formula & symmetry & functional & remark & result \\
\hline
Ru(101̄5): BHOC(CH₃)(CHC(CH₃)(O))* -> BOC(CH₃)(CHC(CH₃)(O))* + H* & - & harmonic transition-state theory on r2SCAN+rVV10//rev-vdW-DF2 & the same calculation in rev-vdW-DF2 missed its lab check on barriers & decadic logarithm of the forward rate coefficient in s⁻¹ at 200 °C 13.0; decadic logarithm of the forward rate coefficient in s⁻¹ at 300 °C 13.1; decadic logarithm of the forward rate coefficient in s⁻¹ at 400 °C 13.1; log10 of the reverse rate constant in s⁻¹ at 300 °C, per site at unit coverages 7.9 \\
AlPdLi₂ & F4̄3m, No. 216 & DFT (r2SCAN) & not checked against measurements & Li s contribution to the projected density of states at the Fermi level 7 %; Li p contribution to the projected density of states at the Fermi level 5 %; Pd s contribution to the projected density of states at the Fermi level 4 %; Pd p contribution to the projected density of states at the Fermi level 4 %; Pd d-orbital share of the PDOS at E_F 18 %; Al s contribution to the projected density of states at the Fermi level 5 % \\